{"compound": "Ta2NiSe7", "space_group": "C2/m", "system": "electrons", "method": "HSE06+SOC", "highest power factor normalised by the relaxation time at 300 K [×10¹⁰ W/(m K² s)]": 1.9, "highest power factor normalised by the relaxation time at 600 K [×10¹⁰ W/(m K² s)]": 4.9}
{"compound": "Sr12RhAu6", "space_group": "R-3", "method": "r2SCAN", "V_zz(Au) [×10²¹ V/m²]": -11.6, "quadrupole asymmetry parameter for gold": 0.68, "size of the Au NMR quadrupolar coupling C_Q [MHz]": 153, "maximum gold nuclear quadrupole resonance (NQR) frequency [MHz]": 82.4}